- BaAg4Te3 (space group P4/mmm): r2SCAN+rVV10 mean Ag on-site force constant 34 N/m, mean Ba on-site force constant 39 N/m, mean Te on-site force constant 78 N/m
- tetragonal TiAg$_4$Te$_4$ (space group I-42m): r2SCAN+rVV10 mean Ag on-site force constant 61 N/m, mean Ti on-site force constant 154 N/m, mean Te on-site force constant 119 N/m
- orthorhombic RhZnCuO$_4$ (space group Imma): r²SCAN mean Cu on-site force constant 251 N/m, mean Zn on-site force constant 147 N/m, mean Rh on-site force constant 543 N/m, mean O on-site force constant 211 N/m
- orthorhombic InPdCa (space group Pnma): r²SCAN mean Ca on-site force constant 58 N/m, mean Pd on-site force constant 69 N/m, mean In on-site force constant 89 N/m
- monoclinic NdP$_5$ (space group P2$_1$/m): r²SCAN mean Nd on-site force constant 125 N/m, mean P on-site force constant 195 N/m
- MgFeF5 (space group P21/c): r2SCAN+U mean Mg on-site force constant 169 N/m, mean Fe on-site force constant 352 N/m, mean F on-site force constant 131 N/m
- monoclinic MoLa$_2$SiO$_8$ (space group P2$_1$/c): r²SCAN mean La on-site force constant 178 N/m, mean Mo on-site force constant 903 N/m, mean Si on-site force constant 686 N/m, mean O on-site force constant 248 N/m
- orthorhombic SnZn$_2$O$_4$ (space group Cmmm): r²SCAN mean Zn on-site force constant 181 N/m, mean Sn on-site force constant 400 N/m, mean O on-site force constant 217 N/m
- hexagonal Be$_3$ZnRbF$_9$ (space group P-6c2): r²SCAN mean Rb on-site force constant 38 N/m, mean Zn on-site force constant 186 N/m, mean Be on-site force constant 297 N/m, mean F on-site force constant 156 N/m
- monoclinic CdCu$_2$GeSe$_3$S (space group Cm): r²SCAN mean Cu on-site force constant 61 N/m, mean Cd on-site force constant 84 N/m, mean Ge on-site force constant 195 N/m, mean Se on-site force constant 132 N/m, mean S on-site force constant 144 N/m
- FeAl2 (space group Fddd): r²SCAN mean Fe on-site force constant 173 N/m, mean Al on-site force constant 164 N/m
- HoMoB4 (space group Pbam): r²SCAN mean Ho on-site force constant 199 N/m, mean Mo on-site force constant 402 N/m, mean B on-site force constant 253 N/m